- W2ReRh3 (P2/c): r2SCAN bulk modulus 326 GPa